Simulation summary

| Crystal | Symmetry | Functional | Computed smallest valence-to-conduction band separation at the same k-point [eV] |
|---|---|---|---|
| GeSe3 | P2_1/m, no. 11 | r²SCAN+rVV10 | 0.27 |
| Na2Ni(CN)4·3H2O | P-1 | HSE06 | 4.12 |